DFT results

Formula  System  Method  Remark  Stable charge with the Fermi level at the VBM of Si [e]  Stable charge with the Fermi level at the CBM of Si [e]
interstitially incorporated H close to where the SiO₂ film meets the Si(001) substrate in model 2  0.1 Å into Si from interface 1, 2 Si bonds at q = +1, 1 Si bonds at q = -1  HISS  one site in one model; shallow levels aren't counted; includes a wider rearrangement of the stack; its rebonding leaves an atom further out short of a bond; its depth differs with its charge  1  -1